With DFT-r2SCAN, we obtain for the N_B defect in h-boron nitride in No. 194 (at the measured lattice, charge +2, D3h symmetry, atom: the defect's N, with 3 N as neighbours) a single-atom (Einstein) wavenumber (stiffest axis, with all other atoms held) of 1101 cm-1, a single-atom (Einstein) wavenumber (middle axis, with all other atoms held) of 1097 cm-1 and a single-atom (Einstein) wavenumber (softest axis, with all other atoms held) of 592 cm-1.